DFT results

Q: What does HSE06 on r2SCAN+rVV10 geometries give for a stack of MoSe2, WSe2 and WSe2 (bottom to top) in AbA BaB CbC stacking (sites lettered from the bottom, anions in capitals, strained to a common lattice) (remark: not checked against measurements)?
A: The contribution of layer 2 from the bottom to the conduction band minimum is 0.00 % and the contribution of layer 3 from the bottom to the conduction band minimum is 0.00 %.